1. orthorhombic TiNb₇N₈ [Cmmm]: PET-OMAD-S (machine-learned potential) VRH shear modulus G 134.4 GPa, Young's modulus (Voigt–Reuss–Hill average) 351.8 GPa, Poisson's ratio ν_H in the Hill approximation 0.309, speed of sound (longitudinal, polycrystalline) 7.742 km s⁻¹, polycrystalline shear wave velocity 4.071 km s⁻¹, Debye temperature from elastic constants 621.5 K
2. rhombohedral BiSbSe₃ [R3m]: PET-OMat-S+D3(BJ) (machine-learned potential) VRH shear modulus G 19.21 GPa, Young's modulus (Voigt–Reuss–Hill average) 49.48 GPa, elastic stiffness constant C11 76.93 GPa, elastic stiffness constant C12 24.95 GPa, elastic stiffness constant C13 26.25 GPa, elastic stiffness constant C33 48.85 GPa